Simulation summary

r²SCAN predicts that Ba2Zn2Si3 (Cmcm, No. 63) has a ⟨V_Bader⟩(Ba) of 26.0 Å^3, a ⟨V_Bader⟩(Zn) of 18.2 Å^3 and a ⟨V_Bader⟩(Si) of 25.5 Å^3.

r²SCAN gives SrAg2TeO6 (P21/c, No. 14) a ⟨V_Bader⟩(Ag) of 15.9 Å^3, a ⟨V_Bader⟩(Sr) of 16.6 Å^3, a ⟨V_Bader⟩(Te) of 8.6 Å^3 and a ⟨V_Bader⟩(O) of 13.2 Å^3.

r²SCAN predicts that HfPd4Au2 (P1, No. 1) has a ⟨V_Bader⟩(Hf) of 12.3 Å^3, a ⟨V_Bader⟩(Pd) of 16.2 Å^3 and a ⟨V_Bader⟩(Au) of 18.2 Å^3.

r²SCAN predicts that CaCu2Al4 (Pnma, No. 62) has a ⟨V_Bader⟩(Ca) of 14.6 Å^3, a ⟨V_Bader⟩(Cu) of 26.4 Å^3 and a ⟨V_Bader⟩(Al) of 13.5 Å^3.

r²SCAN gives Pt4Cu2Ga (P1, No. 1) a ⟨V_Bader⟩(Pt) of 16.8 Å^3, a ⟨V_Bader⟩(Cu) of 10.7 Å^3 and a ⟨V_Bader⟩(Ga) of 10.6 Å^3.

r²SCAN gives Pd6Cu2Au (Fmmm, No. 69) a ⟨V_Bader⟩(Pd) of 15.2 Å^3, a ⟨V_Bader⟩(Cu) of 11.2 Å^3 and a ⟨V_Bader⟩(Au) of 17.1 Å^3.

r²SCAN+rVV10 gives RbSrBr3 (R-3, No. 148) a ⟨V_Bader⟩(Rb) of 29.3 Å^3, a ⟨V_Bader⟩(Sr) of 19.8 Å^3 and a ⟨V_Bader⟩(Br) of 46.8 Å^3.

r²SCAN+rVV10 predicts that Rb2PtTe2 (Immm, No. 71) has a ⟨V_Bader⟩(Rb) of 29.2 Å^3, a ⟨V_Bader⟩(Pt) of 28.9 Å^3 and a ⟨V_Bader⟩(Te) of 42.2 Å^3.